Compound, Space group, Theory, Result
Fe1 Nb1 Ru1 Sc1, F-43m, r²SCAN, lowest Γ-point phonon frequency excluding acoustic modes (imaginary reported as negative) 200.8 cm⁻¹
Al1 In5 P6, P-4m2, TPSSh, calculated band gap 1.61 eV
Al1 Cu1 Rh2, P4/mmm, r2SCAN+rVV10, V/N 12.8 Å³ per atom
Co1 Fe1 Te2, P-3m1, DFT-LDA, V/N 16.7 Å³ per atom